Within PBEsol, Au<sub>2</sub>CuSbSe<sub>4</sub> (space group No. 121) is found to have a frequency of the lowest Γ-point optical mode (negative values denote imaginary frequencies) of 25.79 1/cm.